First-principles data

When MgAu2SiO4 [C2/m, monoclinic] is calculated with MACE-MPA-0+D3(BJ) (machine-learned potential), the shear modulus (Hill average) is 66.81 GPa, the Young's modulus (Hill average) is 175.9 GPa, the Poisson's ratio (Hill average) is 0.317, the longitudinal speed of sound in a polycrystal is 5.152 km/s, the transverse speed of sound in a polycrystal is 2.669 km/s and the elastic Debye temperature is 396.5 K.
We ran EAM (force field) on Ni2PtCo [P4/mmm] and found that its shear modulus (Hill average) is 63.50 GPa, its Young's modulus (Hill average) is 172.6 GPa, its elastic constant C11 is 251.5 GPa, its elastic constant C12 is 183.3 GPa, its elastic constant C13 is 180.4 GPa and its elastic constant C33 is 244.2 GPa.
When Re2MoS5Se [Cm] is calculated with PET-OMAD-S+D3(BJ) (machine-learned potential), the shear modulus (Hill average) is 44.81 GPa, the Young's modulus (Hill average) is 111.9 GPa and the Poisson's ratio (Hill average) is 0.248.
When Zn2Cd3Mg3O8 [P4mm, tetragonal] is calculated with MACE-MPA-0 (machine-learned potential), the shear modulus (Hill average) is 54.61 GPa, the Young's modulus (Hill average) is 144.5 GPa, the elastic constant C11 is 229.2 GPa, the elastic constant C12 is 84.95 GPa, the elastic constant C13 is 105.7 GPa and the elastic constant C33 is 177.3 GPa.
We ran GGA-PBEsol on AuPtNb2 [P4/mmm, tetragonal] and found that its shear modulus (Hill average) is 96.53 GPa, its Young's modulus (Hill average) is 253.8 GPa, its elastic constant C11 is 285.4 GPa, its elastic constant C12 is 195.4 GPa, its elastic constant C13 is 187.4 GPa and its elastic constant C33 is 348.8 GPa.
When Al3GaSe2S2 [Pm] is calculated with PET-OMat-S+D3(BJ) (machine-learned potential), the shear modulus (Hill average) is 18.28 GPa, the Young's modulus (Hill average) is 45.86 GPa, the highest zone-centre vibration of the computed cell is 461.8 cm⁻¹, the energy of mixing from Ga2SeS and Al2SeS in the P2/m structure is -9.927 meV/atom and the Poisson's ratio (Hill average) is 0.254.
We ran SevenNet-l3i5 (machine-learned potential) on AlTlPAs [R3m, rhombohedral] and found that its shear modulus (Hill average) is 27.28 GPa, its Young's modulus (Hill average) is 69.95 GPa, its elastic constant C11 is 98.91 GPa, its elastic constant C12 is 36.61 GPa, its elastic constant C13 is 29.01 GPa and its elastic constant C33 is 95.24 GPa.
We ran vdW-DF3-opt2 on NaLiZrF6 [P312] and found that its shear modulus (Hill average) is 28.88 GPa, its Young's modulus (Hill average) is 73.36 GPa, its highest zone-centre vibration of the computed cell is 563.6 cm⁻¹, its energy of mixing from Na2ZrF6 and Li2ZrF6 in the P-31m structure is 13.79 meV/atom, its Poisson's ratio (Hill average) is 0.270 and its longitudinal speed of sound in a polycrystal is 5.153 km/s.
When Al2Ga2TeSe5 [Cm, monoclinic] is calculated with MACE-MPA-0+D3(BJ) (machine-learned potential), the shear modulus (Hill average) is 18.33 GPa, the Young's modulus (Hill average) is 47.38 GPa, the highest zone-centre vibration of the computed cell is 311.9 cm⁻¹, the energy of mixing from GaAlSe3 and GaAlTe3 in the Cmc21 structure is 13.98 meV/atom and the Poisson's ratio (Hill average) is 0.292.
We ran GGA-PBEsol on Na2TiF6 [P-62m] and found that its shear modulus (Hill average) is 27.93 GPa, its Young's modulus (Hill average) is 72.83 GPa, its elastic constant C11 is 112.1 GPa, its elastic constant C12 is 57.60 GPa and its elastic constant C13 is 27.21 GPa.
We ran PET-OMAD-S (machine-learned potential) on ScCN2F [Cmcm, orthorhombic] and found that its shear modulus (Hill average) is 50.52 GPa, its Young's modulus (Hill average) is 126.1 GPa, its Poisson's ratio (Hill average) is 0.248, its longitudinal speed of sound in a polycrystal is 6.700 km/s, its transverse speed of sound in a polycrystal is 3.880 km/s and its elastic Debye temperature is 589.5 K.
We ran PET-MAD-S 1.6 (machine-learned potential) on Cs2NaInI4 [P2/m] and found that its shear modulus (Hill average) is 5.93 GPa, its Young's modulus (Hill average) is 15.34 GPa, its Poisson's ratio (Hill average) is 0.292, its longitudinal speed of sound in a polycrystal is 2.229 km/s, its transverse speed of sound in a polycrystal is 1.207 km/s and its elastic Debye temperature is 111.6 K.
When AlIn3As3Sb [R3m, rhombohedral] is calculated with GGA-PBEsol, the shear modulus (Hill average) is 25.99 GPa, the Young's modulus (Hill average) is 67.22 GPa, the elastic constant C11 is 92.16 GPa, the elastic constant C12 is 36.94 GPa, the elastic constant C13 is 31.65 GPa and the elastic constant C33 is 103.2 GPa.
We ran GGA-PBEsol on Hg3ZnCa4As4 [P1, triclinic] and found that its shear modulus (Hill average) is 23.12 GPa, its Young's modulus (Hill average) is 60.51 GPa, its highest zone-centre vibration of the computed cell is 215.2 cm⁻¹, its energy of mixing from CaZnAs and CaHgAs in the C2/m structure is -7.533 meV/atom, its Poisson's ratio (Hill average) is 0.309 and its longitudinal speed of sound in a polycrystal is 3.602 km/s.
When Ga2AgCuS2Se2 [P1, triclinic] is calculated with MACE-MPA-0 (machine-learned potential), the shear modulus (Hill average) is 21.70 GPa, the Young's modulus (Hill average) is 57.85 GPa, the Poisson's ratio (Hill average) is 0.333, the longitudinal speed of sound in a polycrystal is 4.185 km/s, the transverse speed of sound in a polycrystal is 2.096 km/s and the elastic Debye temperature is 248.3 K.
When AlInSc2N4 [P2/m, monoclinic] is calculated with GGA-PBEsol, the shear modulus (Hill average) is 129.6 GPa, the Young's modulus (Hill average) is 323.2 GPa, the Poisson's ratio (Hill average) is 0.246, the longitudinal speed of sound in a polycrystal is 8.378 km/s and the transverse speed of sound in a polycrystal is 4.860 km/s.
We ran SevenNet-0+D3(BJ) (machine-learned potential) on Ti2Lu2O7 [C2/m, monoclinic] and found that its shear modulus (Hill average) is 39.19 GPa, its Young's modulus (Hill average) is 106.7 GPa, its Poisson's ratio (Hill average) is 0.361, its longitudinal speed of sound in a polycrystal is 5.491 km/s, its transverse speed of sound in a polycrystal is 2.562 km/s and its elastic Debye temperature is 355.5 K.
We ran PET-MAD-S 1.6 (machine-learned potential) on Ba8Zn3Cd [C2/m] and found that its shear modulus (Hill average) is 9.54 GPa, its Young's modulus (Hill average) is 23.59 GPa, its highest zone-centre vibration of the computed cell is 99.69 cm⁻¹, its energy of mixing from Ba2Zn and Ba2Cd in the I4/mmm structure is 4.126 meV/atom, its Poisson's ratio (Hill average) is 0.236 and its longitudinal speed of sound in a polycrystal is 2.496 km/s.
We ran GGA-PBEsol on K2CaCdBi2 [P-4m2] and found that its shear modulus (Hill average) is 12.01 GPa, its Young's modulus (Hill average) is 30.23 GPa, its elastic constant C11 is 44.13 GPa, its elastic constant C12 is 9.21 GPa and its elastic constant C13 is 12.34 GPa.
We ran SevenNet-0 (machine-learned potential) on ZrPbK2Te4 [P2/m, monoclinic] and found that its shear modulus (Hill average) is 8.86 GPa, its Young's modulus (Hill average) is 23.33 GPa, its Poisson's ratio (Hill average) is 0.316, its longitudinal speed of sound in a polycrystal is 2.545 km/s, its transverse speed of sound in a polycrystal is 1.321 km/s and its elastic Debye temperature is 133.0 K.
When GeNb2GaSb2 [P-4m2] is calculated with PET-OMat-S (machine-learned potential), the shear modulus (Hill average) is 68.40 GPa, the Young's modulus (Hill average) is 170.8 GPa, the elastic constant C11 is 159.7 GPa, the elastic constant C12 is 96.48 GPa, the elastic constant C13 is 72.67 GPa and the elastic constant C33 is 219.2 GPa.
We ran PET-OMat-S (machine-learned potential) on In2MgSe2Te2 [P1, triclinic] and found that its shear modulus (Hill average) is 13.20 GPa, its Young's modulus (Hill average) is 33.20 GPa, its Poisson's ratio (Hill average) is 0.258, its longitudinal speed of sound in a polycrystal is 2.919 km/s, its transverse speed of sound in a polycrystal is 1.668 km/s and its elastic Debye temperature is 171.4 K.
When PtAs [P-3m1] is calculated with PET-OMat-S (machine-learned potential), the shear modulus (Hill average) is 29.14 GPa, the Young's modulus (Hill average) is 80.72 GPa, the elastic constant C11 is 172.1 GPa, the elastic constant C12 is 116.5 GPa, the elastic constant C13 is 82.64 GPa and the elastic constant C33 is 153.7 GPa.
We ran PET-OMAD-S (machine-learned potential) on SrCaZnAs2 [Cmc21] and found that its shear modulus (Hill average) is 30.46 GPa, its Young's modulus (Hill average) is 74.64 GPa, its Poisson's ratio (Hill average) is 0.225, its longitudinal speed of sound in a polycrystal is 4.282 km/s, its transverse speed of sound in a polycrystal is 2.551 km/s and its elastic Debye temperature is 290.1 K.